Simulation summary

molybdenum silicide Mo3Si [No. 223], freestanding 0.64-nm-diameter nanowire oriented along the [110] direction, 15 atoms per repeat, as Mo11Si4, 300 K, current along the wire
functional: r2SCAN
remark: not checked against measurements; magnetic here, unlike the bulk, perhaps spuriously; functionals differ widely on its moments; its moments gain little, and may vanish with more k-points; very sensitive to the Fermi level
ballistic Landauer conductance at μ − E_F = -0.2 eV: 1.48 G₀
ballistic Landauer conductance at μ − E_F = -0.1 eV: 1.26 G₀
ballistic Landauer conductance at μ − E_F = +0.1 eV: 1.40 G₀
ballistic Landauer conductance at μ − E_F = +0.2 eV: 1.44 G₀

Sc-Al compound ScAl [No. 221], freestanding 0.64-nm-diameter nanowire oriented along the [110] direction, 8 atoms per repeat, as Al4Sc4, 300 K, current along the wire
functional: PBEsol on rescaled r2SCAN geometries
remark: not checked against measurements
ballistic Landauer conductance at μ − E_F = -0.2 eV: 4.53 G₀
ballistic Landauer conductance at μ − E_F = -0.1 eV: 4.68 G₀
ballistic Landauer conductance at μ − E_F = +0.1 eV: 4.02 G₀
ballistic Landauer conductance at μ − E_F = +0.2 eV: 3.08 G₀

platinum silicide PtSi [No. 62], freestanding 0.98-nm-diameter nanowire oriented along the [100] direction, 28 atoms per repeat, as Pt14Si14, 300 K, current along the wire
functional: PBEsol + non-self-consistent spin-orbit coupling on rescaled r2SCAN geometries
remark: not checked against measurements; partly reconstructed from the ideal cut
Sharvin conductance: 3.06 G₀
Sharvin conductance per unit area: 0.318 ×10¹⁵ S/m²
area-normalized ballistic conductance relative to bulk: 0.706
σ/σ_bulk in the constant relaxation time approximation with τ = τ_bulk: 0.372